{"compound": "clean Ru(0001) compared with amorphous Ta₂O₅ with an OH density of 4.7 nm⁻²", "system": "initial uptake of bis(ethylcyclopentadienyl)ruthenium after the inhibitor aniline (100 Pa; a full layer wherever it stays), precursor supplied at 10 Pa", "method": "transition-state theory on r2SCAN+rVV10 (no better than guessing on published processes)", "remark": "this method missed its lab check on sticking probabilities; first steps on ideal surfaces, not a film's selectivity; one patch of a glass that a learned potential made; the slab has a lower form; this approach missed its lab check on selectivity; uptake on Ru(0001) may be too high; uptake on Ta2O5 is rough", "log10 of the Ru(0001)/Ta₂O₅ uptake rate ratio at 250 °C": 36.4, "log10 of the Ru(0001)/Ta₂O₅ uptake rate ratio at 350 °C": 31.5}